α-cristobalite SiO₂(101) at a hydroxyl coverage of 4.9 nm⁻² (one OH per silanol Si), reaction Sn-O-H* + SiMe3(NMe2) → Sn-O-SiMe3* + HNMe2 (next cycle's ligand exchange; following O-H* + SnCl4 → O-SnCl3* + HCl and then O-SnCl3* + H2O → O-SnCl2(OH)* + HCl and then O-SnCl2(OH)* + H2O → O-SnCl(OH)2* + HCl and then O-SnCl(OH)2* + H2O → O-Sn(OH)3* + HCl; the grafted Sn is bonded to one O and one OH of the surface), 1.63 nm² cell
functional: r2SCAN+rVV10
remark: the reference surface relaxed to a lower form; the starting fragment isn't quite the equation's
highest occupied level of the slab (before the step, relative to vacuum): -7.77 eV
lowest unoccupied level of the slab (before the step, relative to vacuum): -2.31 eV
highest occupied level of the slab (after the step, with any gaseous product gone, relative to vacuum): -7.45 eV
lowest unoccupied level of the slab (after the step, with any gaseous product gone, relative to vacuum): -2.22 eV